Formula, Symmetry, Case, Method, Remark, Result
HfO, "P-62m, no. 189", -2% uniaxial strain along [11-20], r2SCAN meta-GGA, -, elastic strain energy 5.243 meV atom⁻¹; stress along the uniaxial loading direction (positive for tension) -6.780 GPa
MnWSe4, "P2/c, no. 13", -, r2SCAN meta-GGA, doubtful: it includes the strain energy of another functional's geometry, formation energy from the elements -0.32 eV/atom